CH₃CH(CH₃)C(CH₃)CH₃(a) → CH₃C(CH₃)C(CH₃)CH₃(a) + H(a) on the Ru(0001) facet / harmonic transition-state theory on optB88-vdW//rev-vdW-DF2 (remark: the same calculation in rev-vdW-DF2 missed its lab check on barriers; no saddle, as the path falls straight to the products) / log10 of the forward rate constant in s⁻¹ at 200 °C: 11.5 / log10 of the forward rate constant in s⁻¹ at 300 °C: 11.8 / log10 of the forward rate constant in s⁻¹ at 400 °C: 12.1 / common logarithm of the rate constant of the back reaction in s⁻¹ per site, at 300 °C and unit coverages: 6.9
the reaction Mo(CO)2* → Mo(CO)* + CO* on Mo(110) / harmonic transition-state theory on RPBE//rev-vdW-DF2 (remark: an earlier saddle may be higher; the saddle is mainly another motion than the bond's breaking) / log10 of the forward rate constant in s⁻¹ at 200 °C: 8.8 / log10 of the forward rate constant in s⁻¹ at 300 °C: 9.6 / log10 of the forward rate constant in s⁻¹ at 400 °C: 10.1 / common logarithm of the rate constant of the back reaction in s⁻¹ per site, at 300 °C and unit coverages: 12.0